Al2C (P-3m1) by DFT-r2SCAN → density 2.467 g/cm^3, average nearest-neighbor distance ⟨d_NN⟩ 2.239 Å, lattice parameter along the a axis 2.607 Å, unit cell dimension c 15.09 Å, ⟨d⟩ from the C site to its 3 NNs 1.505 Å
rhombohedral In₂ZnS₄ (No. 160), +1.5% (0001) biaxial strain by optB88-vdW+U → strain energy 3.501 meV/atom, mean in-plane stress (negative in compression) 1.639 GPa
Ni₃CoLa₄Ca₂ (No. 8), -1% (001) biaxial strain by DFT-r2SCAN (remark: without LO-TO splitting) → highest-frequency Γ mode without LO–TO splitting 174 cm-1
Al₄PNSb₂ (No. 115) by DFT (LDA) → lowest zone-center optical phonon frequency (negative if imaginary) 54.36 cm-1
InNb₂C (No. 166) by MACE-MPA-0 (machine-learned potential) → formation enthalpy -0.5 eV/atom
Be₄MgS₂Se₃ (No. 160) by DFT-r2SCAN → lowest zone-center optical phonon frequency (negative if imaginary) 56.04 cm-1, average high-frequency dielectric constant 5.068, long-wavelength refractive index n_∞ averaged over polarisation directions 2.251, birefringence n_∥ − n_⊥ relative to the optic axis -0.016
ZnAgLiSiSe₄ (No. 82) by DFT-HSE06 → average volume per atom 23 Å³/atom
AlMn₂B₂ MAB phase (No. 65) by MACE-MPA-0 (machine-learned potential) → lowest zone-center optical phonon frequency (negative if imaginary) 189.7 cm-1
Pt₂NbCd (No. 123) by DFT-HSE06 (remark: doubtful) → ⟨v_F⟩ 8.055 10⁵ m/s
Li₄Rb₂PSb (No. 25) by optPBE-vdW → conduction-band effective mass 0.24 mₑ
InNi₆V (No. 123) by PET-OMat-S (machine-learned potential) → formation enthalpy -0.2 eV/atom
zinc blende Si₀.₅Ge₀.₅ (No. 216), applied [001]–[110] shear of +1.2% by GFN1-xTB (tight binding) → strain energy 0.468 meV/atom, shearing stress (τ) 0.586 GPa